Formula; Symmetry; Case; observed; Method; Remark; Result
TiWRuCo; P4mm; -; -; DFT-r2SCAN; doubtful: it includes the strain energy of another functional's geometry; energy of formation -0.2 eV/atom
AlBN2; P3m1; -; -; PBE0@PBE; -; calculated band gap 6.2 eV
In₃GaSe₃S; P3m1; at 4 GPa; -; HSEsol; -; calculated band gap 1.4 eV
WTa₃N₄; P3̄m1; -; -; DFT (LDA); -; volume 10 Å³/atom
tin tetrachloride (SnCl₄); P4̄3m; -; -; r2SCAN+D3(BJ); -; calculated smallest direct gap 3.443 eV
ordered Mg₀.₅Cd₀.₅S; P3m1; -2% uniaxial strain along [11-20]; -; PBE0@PBE; -; calculated smallest direct gap 3.628 eV
hcp scandium; -; at 3 GPa; -; PW91; -; "density of states within about 0.2 eV of the Fermi level 1.827 states/eV per atom; mean Fermi velocity 2.588 10⁵ m/s"
AlB2-type tantalum diboride; P6/mmm; -; Debye temperature = 452 K (calorimetric, low temperature, acoustic modes only convention, low-temperature heat capacity); DFT-PBEsol; -; elastic Debye temperature 660.1 K
BaSrF₂I₂; R3̄m; -; -; PET-MAD-S 1.6+D3(BJ) (machine-learned potential); -; volume 31 Å³/atom
ZrW₃Si₄; Pmm2; -; -; DFT-PBEsol; -; density of states within about 0.2 eV of the Fermi level 0.428 states/eV per atom
PbCd₂SSe₂; P3̄m1; +2.4% biaxial strain in the (0001) plane; -; PBE0@PBE; -; calculated smallest direct gap 1.867 eV
ZrAsBr; -; isolated sheet, +1% biaxial strain in its plane; -; DFT-PBE; -; lowest optical phonon at the zone centre (negative if imaginary) 80.21 cm⁻¹
CaF2-type cobalt disilicide; -; -3% biaxial strain in the (001) plane; -; DFT-r2SCAN; -; "density of states within about 0.2 eV of the Fermi level 0.324 states/eV per atom; mean Fermi velocity 7.657 10⁵ m/s; energy relative to the unstrained cell 16.94 meV/atom; mean in-plane stress, positive in tension -7.114 GPa"
Al4PSbAs2; I-4; +2.4% biaxial strain in the (110) plane; -; DFT-r2SCAN; -; "lattice constant a 5.784 Å; lattice constant c 11.76 Å; density 3.467 g/cm³; mean distance to the nearest neighbour 2.471 Å; shortest distance from Sb to its first shell of neighbours 2.635 Å; longest distance from Sb to its first shell of neighbours 2.662 Å"
Ag₂Cd; I4/mmm; +1.5% biaxial strain in the (001) plane; -; PET-OMAD-S (machine-learned potential); -; volume 18 Å³/atom
Gd₃NbO₇; C222₁; -; -; PBE+U; -; net moment 1.9 μB/atom